Formula, Symmetry, System, Method, Remark, Result
LuPdCuSn, "F-43m, No. 216", -, DFT (PBEsol), -, minimum optical phonon frequency ω_min at the Γ point (imaginary modes negative) 97.41 1/cm
MgY3C, "Pm-3m, No. 221", constrained to the MgY3O lattice, HSE06 hybrid DFT, -, minimum optical phonon frequency ω_min at the Γ point (imaginary modes negative) 103.5 1/cm
CaLaNi2Si4, "Amm2, No. 38", ε_biax = +3% in the (100) plane, DFT (PBEsol), -, minimum optical phonon frequency ω_min at the Γ point (imaginary modes negative) 103.8 1/cm
TaN, P-62m, at 4 GPa, DFT (PBEsol), -, minimum optical phonon frequency ω_min at the Γ point (imaginary modes negative) 149.6 1/cm
Sc4C2SbTe, "P-6m2, No. 187", -, DFT (PBEsol), -, minimum optical phonon frequency ω_min at the Γ point (imaginary modes negative) 66.38 1/cm; phonon resistivity ρph perpendicular to c at T = 300 K 20.49 micro-ohm cm; EPC constant λ 0.313; electronic mean free path ℓ at 300 K 7.646 nm
NaCaP, P-62m, -, DFT (PBEsol), -, minimum optical phonon frequency ω_min at the Γ point (imaginary modes negative) 130.6 1/cm
β-dimagnesium silicide, -, -, DFT (PBEsol), -, minimum optical phonon frequency ω_min at the Γ point (imaginary modes negative) 259.3 1/cm
Al5BN6, "P31m, No. 157", -, DFT (PBEsol), -, "minimum optical phonon frequency ω_min at the Γ point (imaginary modes negative) 252.4 1/cm; mean κ_lat (T = 300 K) 119.4 W/m·K; κL (⊥ c, 300 K) 115.5 W/m·K; lattice thermal conductivity parallel to c (300 K) 127.4 W/m·K; Tr(κL)/3 at 300 K with zero isotopic mass variance 120.0 W/m·K"
RhCuTe4, P2/m, -, HSEsol, -, minimum optical phonon frequency ω_min at the Γ point (imaginary modes negative) 64.27 1/cm
BeHg2Zn2Se5, "I-4m2, No. 119", -, DFT (PBEsol), -, minimum optical phonon frequency ω_min at the Γ point (imaginary modes negative) 24.30 1/cm
Ga5Al3Sb4As4, Amm2, -, DFT (PBEsol), -, minimum optical phonon frequency ω_min at the Γ point (imaginary modes negative) 47.10 1/cm
ordered Hf0.5Ti0.5SeTe, "P-3m1, No. 164", uniaxial strain ∥ [11-20]: +1.5%, r²SCAN+D3(BJ), -, minimum optical phonon frequency ω_min at the Γ point (imaginary modes negative) 26.00 1/cm
Tl2LiIrCl6, "I4/m, No. 87", -, HSE12s, -, minimum optical phonon frequency ω_min at the Γ point (imaginary modes negative) -95.96 1/cm
YSc2GaN4, "Pm, No. 6", constrained to the YIn2GaN4 lattice, DFT (PBEsol), -, minimum optical phonon frequency ω_min at the Γ point (imaginary modes negative) 110.8 1/cm
Mn2As (dimanganese arsenide), "P4/nmm, No. 129", -, r2SCAN meta-GGA, doubtful, minimum optical phonon frequency ω_min at the Γ point (imaginary modes negative) 95.50 1/cm
ZrTiGe, "I4/mmm, No. 139", -, r2SCAN meta-GGA, -, minimum optical phonon frequency ω_min at the Γ point (imaginary modes negative) 117.8 1/cm
ordered In0.25Al0.75N, "R3m, No. 160", -, r2SCAN meta-GGA, -, minimum optical phonon frequency ω_min at the Γ point (imaginary modes negative) 94.04 1/cm; average high-frequency dielectric constant 4.936; static refractive index n(0) averaged over directions 2.222
FeCo2Pb, "Fm-3m, No. 225", constrained to the FeCo2Ge lattice, r2SCAN meta-GGA, -, minimum optical phonon frequency ω_min at the Γ point (imaginary modes negative) 232.5 1/cm
La3SnO, Pm-3m, -, SevenNet-0 (machine-learned potential), -, minimum optical phonon frequency ω_min at the Γ point (imaginary modes negative) 37.16 1/cm
YCs2BiSeS3, "Pm, No. 6", -, DFT (PBEsol), -, minimum optical phonon frequency ω_min at the Γ point (imaginary modes negative) 41.05 1/cm; average high-frequency dielectric constant 6.518; static refractive index n(0) averaged over directions 2.553
Sr2AuP, "Fm-3m, No. 225", -, r2SCAN meta-GGA, -, minimum optical phonon frequency ω_min at the Γ point (imaginary modes negative) 74.40 1/cm; mean κ_lat (T = 300 K) 1.498 W/m·K; Tr(κL)/3 at 300 K with zero isotopic mass variance 1.500 W/m·K
CdHgZn3Se5, R3m, -, r2SCAN meta-GGA, -, "minimum optical phonon frequency ω_min at the Γ point (imaginary modes negative) 21.41 1/cm; κL (⊥ c, 300 K) 2.569 W/m·K"
SnSiGe2, Pm, +2% uniaxial strain along [010], GFN1-xTB (tight binding), -, minimum optical phonon frequency ω_min at the Γ point (imaginary modes negative) 12.74 1/cm
NaMg2AlS4, "I-42m, No. 121", "biaxially strained by +2.4% in the (100) plane, cell otherwise fixed", DFT (PBEsol), -, minimum optical phonon frequency ω_min at the Γ point (imaginary modes negative) 111.0 1/cm; average high-frequency dielectric constant 4.102; static refractive index n(0) averaged over directions 2.025